Computed values

Calculations on Ir diffusion by exchange with a vacancy in hexagonal B2 Ti1 [P6/mmm] (occupying the Ti lattice site, associated with a missing Ti atom) with DFT (r2SCAN) yield an iridium Bader net charge in the minimum-energy state of -0.05 e, a μ(Ir) in the lowest-energy state of 0 μ_B, a relaxation volume Ω_rel of the lowest-energy state of -1.7 Å3, a shortest Ir-B distance in the lowest-energy state of 2.33 angstrom and a shortest Ir-Ti distance in the lowest-energy state of 2.99 angstrom.

With DFT (r2SCAN), we obtain for an additional iridium atom in the amorphous Y₂O₃ matrix (for q = +2, averaged over cells with only the lowest-energy site of each counted) (remark: a learned potential made the glass) a net Bader charge of Ir of 0.76 e and a total magnetisation of 1 μ_B.

With DFT (r2SCAN), we obtain for IrAl3 [P63/mmc] (Na3As-type structure) a Bader charge of Ir on the site beside 11 Al of -5.70 e, an Al Bader charge (4 Ir, 7 Al coordination) of 1.89 e and an Al Bader charge (3 Ir, 6 Al coordination) of 1.93 e.

With DFT (r2SCAN), we obtain for an interstitial Ir atom (Irᵢ) in hexagonal Nb1 Si2 [P6₂22] an Ir Bader charge of -3.12 e, an Ir magnetic moment of 0 μ_B, an Ω_rel of 22.6 Å3, a nearest Ir–Si separation of 2.23 angstrom and a nearest Ir–Nb separation of 2.75 angstrom.

Calculations on a surface Ir atom (bonded to 9 Ir, and to C and Co of the adsorbate; 1.1 Å below the adsorbate-free surface's top heavy atom) beside reacted Co(CO)3(NO) (split into C2CoNO3 (on Ir) and CO (on Ir and O)) on Ir(111) slab with a p(2×2) array of O adatoms in threefold fcc positions (¼ monolayer) (adsorbate coverage of 0.98 per nm²) with r2SCAN on r2SCAN+rVV10 geometries (remark: other products may be lower) yield a Bader atomic charge q(Ir) in the electronic ground state of -0.04 e and a final-state partial charge on Ir from Bader analysis, including the charge of the core hole of -0.19 e.

Calculations on Ir on C's site in Ta2C [P-3m1] with DFT (r2SCAN) yield an Ir Bader charge of -2.01 e, an Ir magnetic moment of 0 μ_B, an Ω_rel of 17.8 Å3 and a nearest Ir–Ta separation of 2.32 angstrom.